compound	space group	case	functional	remark	result
WC (tungsten carbide)	P-6m2	Sb atom occupying a W lattice site (Sb_W)	r2SCAN	-	q_Bader(Sb) 1.33 e; local magnetic moment on Sb 0 Bohr magnetons; relaxation volume ΔV_rel 4.9 Å^3; shortest Sb-C interatomic distance 2.32 Å; shortest Sb-W interatomic distance 2.86 Å
antimony in place of an nickel atom in amorphous Ni55W45	-	mean value over the sites sampled	r2SCAN	a learned potential made the glass	net atomic charge of Sb from Bader analysis -0.08 e; Sb Bader volume 16.9 Å^3; magnetic moment of Sb 0 Bohr magnetons; nearest-neighbor distance of Sb 2.42 Å
ZrC (zirconium monocarbide)	Fm-3m	Sb diffusing by the vacancy mechanism, occupying the Zr lattice site, associated with a missing Zr atom	r2SCAN	-	q_Bader(Sb) at the transition state 0.68 e; transition-state antimony magnetic moment 0 Bohr magnetons; relaxation volume ΔV_rel at the transition state 12.7 Å^3; nearest antimony-carbon distance at the transition state 2.15 Å